Calculated properties

We ran r²SCAN on tetragonal La₅Au₂Ga (space group I4/mcm) and found that its mean Bader basin volume (La) is 27.0 Å³, its mean Bader basin volume (Au) is 32.9 Å³ and its mean Bader basin volume (Ga) is 36.5 Å³.

We ran r²SCAN on TlMo6S8 (space group R-3) and found that its mean Bader basin volume (Tl) is 26.8 Å³, its mean Bader basin volume (Mo) is 13.3 Å³ and its mean Bader basin volume (S) is 23.4 Å³.

We ran r2SCAN+rVV10 on orthorhombic (NH₄)(N₃) (space group Pmna) and found that its mean Bader basin volume (N) is 14.8 Å³ and its mean Bader basin volume (H) is 2.6 Å³.

When triclinic C₁₆H₁₆Cl₂GaNO₃ (space group P1̄) is calculated with r2SCAN+rVV10, the mean Bader basin volume (N) is 13.4 Å³, the mean Bader basin volume (H) is 6.5 Å³, the mean Bader basin volume (Ga) is 9.6 Å³, the mean Bader basin volume (C) is 10.0 Å³, the mean Bader basin volume (O) is 13.7 Å³ and the mean Bader basin volume (Cl) is 31.3 Å³.